{"compound": "gas-phase dissociation CrO2(OiPr)2⁻ → CrO(OiPr)2 + O⁻", "method": "ωB97M-V//ωB97X-D3(BJ)", "remark": "not checked against measurements; the double hybrid and the other functionals disagree", "dissociation energy at 0 K [eV]": 5.41}
{"compound": "gas-phase dissociation GaCl2(iPr-amd)⁺ → GaCl2⁺ + iPr-amd", "system": "iPr-amd: N,N'-diisopropylacetamidinato", "method": "ωB97M-V//ωB97X-D3(BJ)", "remark": "not checked against measurements", "dissociation energy at 0 K [eV]": 4.40}
{"compound": "the gas-phase dissociation Zr(OMe)4(PH3)⁺ (in loosely held pieces) → Zr(OMe)4⁺ + PH3", "method": "ωB97M-V//ωB97X-D3(BJ)", "remark": "not checked against measurements", "dissociation energy at 0 K [eV]": 1.46}
{"compound": "the gas-phase dissociation P(OH)(OiPr)2⁻ (in loosely held pieces) → P(OiPr)2 + OH⁻", "method": "ωB97M-V//ωB97X-D3(BJ)", "remark": "not checked against measurements", "dissociation energy at 0 K [eV]": 2.82}
{"compound": "gas-phase dissociation Mg(OH)(hfac)⁻ → Mg(hfac)⁻ + OH", "system": "hfac: hexafluoroacetylacetonato", "method": "ωB97M-V//ωB97X-D3(BJ)", "remark": "not checked against measurements; a ground state's spin is unsure", "dissociation energy at 0 K [eV]": 5.09}
{"compound": "gas-phase dissociation InMe2(SMe)⁺ → InMe2 + SMe⁺ (rearranged)", "method": "ωB97M-V//ωB97X-D3(BJ)", "remark": "not checked against measurements", "dissociation energy at 0 K [eV]": 2.96}
{"compound": "gas-phase dissociation Zr(SiMe3)(OMe)3⁺ → Zr(SiMe3)(OMe)2 + OCH3⁺ (rearranged)", "method": "ωB97M-V//ωB97X-D3(BJ)", "remark": "not checked against measurements", "dissociation energy at 0 K [eV]": 5.46}
{"compound": "the gas-phase dissociation Fe(CO)4(PMe3)⁺ → Fe(CO)4⁺ + PMe3", "method": "ωB97M-V//ωB97X-D3(BJ)", "remark": "not checked against measurements; far from the other functionals; the double hybrid and the other functionals disagree; a ground state's spin is unsure", "dissociation energy at 0 K [eV]": 2.33}
{"compound": "gas-phase dissociation Ge(MeCp)2⁻ (rearranged) → Ge(MeCp) + MeCp⁻", "method": "ωB97M-V//ωB97X-D3(BJ)", "remark": "not checked against measurements", "dissociation energy at 0 K [eV]": 1.27}
{"compound": "gas-phase dissociation MoF5(SMe)⁺ → MoF5 + SMe⁺ (rearranged)", "method": "ωB97M-V//ωB97X-D3(BJ)", "remark": "not checked against measurements; far from the other functionals; the ion is at best metastable", "dissociation energy at 0 K [eV]": -0.58}
{"compound": "the gas-phase dissociation V(NtBu)Cl3⁺ → V(NtBu)Cl2 + Cl⁺", "method": "ωB97M-V//ωB97X-D3(BJ)", "remark": "not checked against measurements; the double hybrid and the other functionals disagree; the ion is at best metastable", "dissociation energy at 0 K [eV]": 6.54}
{"compound": "gas-phase dissociation Pt(MeCp)HMe2⁺ (rearranged) → Pt(MeCp)HMe + CH3⁺", "method": "ωB97M-V//ωB97X-D3(BJ)", "remark": "not checked against measurements", "dissociation energy at 0 K [eV]": 4.99}